First-principles data

Compound; System; Method; Ionization potential (IP) [eV]
NiSe2; bromine atom occupying a selenium lattice site (Br_Se) in a sheet, dopant: Br, 5.56%; r2SCAN; 5.4